## amorphous SiO2 surface with an OH density of 4.1 nm⁻², reaction [C4H12NSi]* + Ru(PhEt)(Et-chd) → [C4H12NSi]Ru(PhEt)* + Et-chd (Ru(PhEt)(Et-chd) = (1-ethyl-1,4-cyclohexadiene)(ethylbenzene)ruthenium) at a full inhibitor layer of bis(dimethylamino)dimethylsilane (bound by SiMe2(NMe2)2 + H* → SiC4H12N* + C2H7N; 2.1 per nm²), in-plane cell area 1.45 nm²
rev-vdW-DF2//r2SCAN+rVV10 results
remark: not checked against measurements; a spectator ligand has slipped on or left its metal; from a constrained structure, not a true saddle; one patch of a glass that a learned potential made; the slab has a lower form; the true top may be higher
apparent barrier (transition state vs. separated reactants): 2.79 eV
ΔE‡ (from the adsorbed state): 3.58 eV